Q: What does PBEsol give for Hf₅ZrN₄O₆ [Cm]?
A: The B0 is 189 GPa.

Task: estimate the HSE06 result for Mn substituting for Pt in A15 Nb₃Pt (1 in every 8 substituted).
Answer: mean density of states in a window of roughly ±0.4 eV centred on EF 0.731 states/eV per atom

Task: estimate the r2SCAN result for LiAlO2 [R3m].
Answer: static k value 7.5

Task: estimate the PBEsol+D3(BJ) result for a two-dimensional crystal of Te₂As₂Se [R3̄m] (2 ML).
Answer: electron affinity (EA) 4.22 eV